{"compound": "clean C54-TiSi2(001) surface", "system": "tetrakis(dimethylamido)hafnium adsorbed on a full inhibitor layer of (dimethylamino)trimethylsilane (bound by SiMe3(NMe2) → SiC3H9* + C2H6N*; 1.3 per nm²), less one molecule per cell,, 1.57 nm² surface unit cell", "method": "r2SCAN+rVV10", "remark": "the slab has a lower form", "Δz of the precursor's Hf from the undisturbed layer's top heavy atom, positive above it [Å]": -0.8}